DFT results

Formula; System; expt.; Functional; Calculated minimum direct band gap [eV]
B4 MgSe; +0.75% uniaxial strain along [11-20]; unstrained MgSe (zincblende, F-43m): band gap = 4.0 eV; DFT-HSE06; 3.641